| formula | theory | result |
|---|---|---|
| CH3CCHCCH adsorbed on Ni/Si-terminated NiSi(111) | rev-vdW-DF2 | shortest bond from adsorbate C to surface Si 1.87 Å; shortest bond from adsorbate C to surface Ni 2.09 Å; longest C-C bond length within the adsorbate 1.50 Å |
| CH2CC adsorbed on Si-terminated C49-TiSi2(021) (axes a < c < b) | rev-vdW-DF2 | shortest bond from adsorbate C to surface Si 1.82 Å; shortest bond from adsorbate C to surface Ti 2.32 Å; longest C-C bond length within the adsorbate 1.43 Å; C-H bond length within the adsorbate 1.10 Å |
| COH adsorbed on Co/Si-terminated CoSi2(110) | rev-vdW-DF2 | shortest bond from adsorbate C to surface Si 1.90 Å; shortest bond from adsorbate C to surface Co 2.05 Å; C-O bond length within the adsorbate 1.39 Å; O-H bond length within the adsorbate 0.98 Å |